DFT results

crystal; space group; system; method; Sn–Se nearest-neighbour bond length for charge 0 [angstrom]; displacement of Sn from the lattice site in charge state 0 [angstrom]
MgSe₄Zn₃; P4̄3m; Sn on the Mg site, chemically ordered alloy; r²SCAN; 2.84; 0.04